Calculated properties

r2SCAN+rVV10 run on BaIn2Sb in P4mm finished: resistivity times mean free path along worst axis = 342 ×10⁻¹⁶ Ω m²
DFT (r2SCAN) run on Y2Cu15Al2 in R-3m finished: resistivity times mean free path along worst axis = 13.5 ×10⁻¹⁶ Ω m²
DFT (r2SCAN) run on Cu2Y in Imma finished: resistivity times mean free path along worst axis = 17.2 ×10⁻¹⁶ Ω m²
DFT (r2SCAN) run on AuCSc3 in P-6 finished: resistivity times mean free path along worst axis = 19.2 ×10⁻¹⁶ Ω m²
DFT (r2SCAN) run on Al4CuPt3Th2 in P-4m2 finished: resistivity times mean free path along worst axis = 41.7 ×10⁻¹⁶ Ω m², spin polarisation of current = 4 %
DFT (r2SCAN) run on GdCuSi2 in Cmcm finished: resistivity times mean free path along worst axis = 29.7 ×10⁻¹⁶ Ω m²
DFT (r2SCAN) run on Nb14PtTi in Cmmm finished: resistivity times mean free path along worst axis = 12.1 ×10⁻¹⁶ Ω m², spin polarisation of current = 10 %
r2SCAN+U run on Ac3CuMn2O9 in P-3m1 finished: resistivity times mean free path along worst axis = 99.3 ×10⁻¹⁶ Ω m², spin polarisation of current = 100 %
DFT (r2SCAN) run on MnPt5Ag2 in I4/mmm finished: resistivity times mean free path along worst axis = 26.7 ×10⁻¹⁶ Ω m², spin polarisation of current = 25 %
DFT (r2SCAN) run on Pt2Ti in Cmcm finished: resistivity times mean free path along worst axis = 19.4 ×10⁻¹⁶ Ω m²
DFT (r2SCAN) run on Pd6Au3Ga in P21/m finished: resistivity times mean free path along worst axis = 16.8 ×10⁻¹⁶ Ω m²
DFT (r2SCAN) run on CoGaTb in Pnma finished: resistivity times mean free path along worst axis = 64.7 ×10⁻¹⁶ Ω m²
DFT (r2SCAN) run on Mg5Ag4Ge in P4/mmm finished: resistivity times mean free path along worst axis = 16.2 ×10⁻¹⁶ Ω m²
DFT (r2SCAN) run on Ag2Ga9Mg3 in Immm finished: resistivity times mean free path along worst axis = 20.1 ×10⁻¹⁶ Ω m²
DFT (r2SCAN) run on CdRh2Th in P4/mmm finished: resistivity times mean free path along worst axis = 34.8 ×10⁻¹⁶ Ω m²
DFT (r2SCAN) run on HfPdZnZr in P4mm finished: resistivity times mean free path along worst axis = 19.1 ×10⁻¹⁶ Ω m²
DFT (r2SCAN) run on Ir2Mg2P in P4/mbm finished: resistivity times mean free path along worst axis = 17.1 ×10⁻¹⁶ Ω m²
DFT (r2SCAN) run on Ba3Sr2Ca3 in Immm finished: resistivity times mean free path along worst axis = 95.0 ×10⁻¹⁶ Ω m², spin polarisation of current = 14 %
DFT (r2SCAN) run on IrMgNi2 in Cmmm finished: resistivity times mean free path along worst axis = 9.01 ×10⁻¹⁶ Ω m²
DFT (r2SCAN) run on Al3MnRh4 in I4/mmm finished: resistivity times mean free path along worst axis = 25.0 ×10⁻¹⁶ Ω m², spin polarisation of current = 13 %
DFT (r2SCAN) run on CaPt2Ge2 in P4/nmm finished: resistivity times mean free path along worst axis = 94.5 ×10⁻¹⁶ Ω m²
DFT (r2SCAN) run on BMnNb in P-62m finished: resistivity times mean free path along worst axis = 35.3 ×10⁻¹⁶ Ω m²
DFT (r2SCAN) run on Mg3IrSn3 in P63/mmc finished: resistivity times mean free path along worst axis = 35.2 ×10⁻¹⁶ Ω m²
r2SCAN+rVV10 run on Y6SiP2Te3 in C2/m finished: resistivity times mean free path along worst axis = 43.6 ×10⁻¹⁶ Ω m²